Calculated properties

tetragonal CrAl4 (space group I4/m) | r2SCAN (remark: doubtful: it relaxed to a cell whose proportions differ from the given one's by over 8%) | lowest optical phonon at the zone centre (negative if imaginary) 212.3 cm⁻¹
trigonal AlPSiS (space group P3m1) | LDA | lowest optical phonon at the zone centre (negative if imaginary) 90.53 cm⁻¹
hexagonal SrAgIn (space group P-62m) | PBEsol | lowest optical phonon at the zone centre (negative if imaginary) 60.61 cm⁻¹
monoclinic AgGa2Al3 (space group C2/m) | PET-OMAD-S (machine-learned potential) | lowest optical phonon at the zone centre (negative if imaginary) 58.30 cm⁻¹